Computed values

| formula | theory | remark | energy of the highest point on the proposed path relative to the gas-phase reactant [eV] |
|---|---|---|---|
| SiH2(CH3)2* → SiH(CH3)2* + H* on Ru(0001) | RPBE//rev-vdW-DF2 | it probably has a faster way to split; no saddle was found on the path; a reactant or product has no intact minimum | -1.40 |